First-principles data

individual Ni adatom on monolayer graphene, unreacted with the surface by r2SCAN+rVV10 (remark: this method missed its lab check) → binding energy against the free atom (positive if bound) 1.19 eV
isolated Mo adatom on Ta(110), unreacted with the surface by DFT-PBEsol (remark: the same calculation in r2SCAN+rVV10 missed its lab check) → binding energy against the free atom (positive if bound) 5.83 eV
W/β-Mo2N(001) (single adatom, clean surface), unreacted with the surface by RPBE (remark: the same calculation in r2SCAN+rVV10 missed its lab check; rests on an intact structure that is metastable against reacting with the surface) → binding energy against the free atom (positive if bound) 4.71 eV
isolated rhodium adatom on TiN(111) with NH groups filling all nitrogen sites of the next growth layer, unreacted with the surface by RPBE (remark: the same calculation in r2SCAN+rVV10 missed its lab check; rests on an intact structure that is metastable against reacting with the surface; an idealized termination) → binding energy against the free atom (positive if bound) 1.67 eV
isolated Mg adatom on Cu(111), unreacted with the surface by DFT-PBEsol (remark: the same calculation in r2SCAN+rVV10 missed its lab check) → binding energy against the free atom (positive if bound) 1.95 eV
lone ruthenium adatom on the bare (-111) facet of monoclinic-phase ZrO2, unreacted with the surface by rev-vdW-DF2 (remark: the same calculation in r2SCAN+rVV10 missed its lab check; rests on an intact structure that is metastable against reacting with the surface) → binding energy against the free atom (positive if bound) 3.14 eV
a single Ag adatom on monolayer 1T-HfS2, unreacted with the surface by HSE06+D3(BJ)//r2SCAN+rVV10 (remark: the same calculation in r2SCAN+rVV10 missed its lab check; the program warned about an electronic state) → binding energy against the free atom (positive if bound) 1.39 eV
single rhodium adatom on the clean tantalum-terminated (0001) surface of θ-TaN, unreacted with the surface by RPBE (remark: the same calculation in r2SCAN+rVV10 missed its lab check) → binding energy against the free atom (positive if bound) 6.20 eV